Pt/Ir(111) under −2% strain at 285 °C / RPBE harmonic vibrations / M-CO stretch of atop CO 481 cm⁻¹
−1% strained Pt<sub>3</sub>In/Re(0001) surface at 200 °C / RPBE harmonic vibrations / M-CO stretch of atop CO 416 cm⁻¹ / C-O stretch of atop CO 2034 cm⁻¹
Pt/Re/Ru(0001) at 0 °C / RPBE harmonic vibrations / M-CO stretch of atop CO 448 cm⁻¹
Pt<sub>3</sub>In/Re/Ir(111) under +2% strain at 50 °C / RPBE harmonic vibrations / M-CO stretch of atop CO 430 cm⁻¹ / C-O stretch of atop CO 2040 cm⁻¹
(111) facet of Pd at T = 150 °C / RPBE harmonic vibrations / M-CO stretch of atop CO 446 cm⁻¹ / C-O stretch of atop CO 2055 cm⁻¹
+0.5% strained Au<sub>3</sub>Ni/Os(0001) surface at 400 °C / RPBE harmonic vibrations / M-CO stretch of atop CO 442 cm⁻¹ / C-O stretch of atop CO 2037 cm⁻¹